DFT results

We ran rev-vdW-DF2 on the step IrCl₃* + B* → IrCl₂* + BCl* on Ir(111) with a preadsorbed B coverage of 21.3 nm⁻² (slab area 1.03 × 10⁻¹⁴ cm² per cell) (remark: the saddle has no imaginary mode on a rigid slab; the surface itself rearranges; the layer rearranges into a higher form than its reference, and a lower one may exist; the search may have missed a lower arrangement of the layer; the barrier may be too low, as DFT didn't follow the whole path) and found that its Ir-Cl distance in the transition state (breaking bond) is 2.39 Å, its Cl-B distance in the transition state (forming bond) is 2.82 Å, its net Bader charge on the adsorbate in the transition state is -1.12 e and its zero-point correction to the forward barrier is -0.04 eV.